Simulation summary

Q: What does PBEsol on r²SCAN+rVV10 geometries give for a free-standing (-111) slab of monoclinic (P21/c) Hf<sub>0.5</sub>Zr<sub>0.5</sub>O<sub>2</sub> with 6 cation layers (Hf and Zr in alternate planes, with 2 H2O taken up on each face, doped with 1 Ge for Hf per 44 Å² cell, dopants in the second cation layer at the face with the higher vacuum level before doping) (remark: the same calculation in r2SCAN+rVV10 missed its lab check)?
A: The segregation energy from the film's middle (negative if favorable) is -0.124 eV per Ge.